Task: estimate the rev-vdW-DF2 result for the band of the O-H stretch of hydrogen-bonded OH bonded to Si (one mode per cell) at the reacting site after the step O-Ru(C5H5)* + H2O + H2O → O-Ru(OH)* + CpH + H2O (earlier: RuCp2 binds at O-H and loses Cp as CpH) on (101)-oriented alpha-cristobalite SiO2 with 4.9 Q3 Si-OH surface sites per nm² (A_cell = 1.6 nm²) (remark: such values missed their lab check in r2SCAN+rVV10; the product may have lower forms).
Answer: harmonic wavenumber 3157 cm-1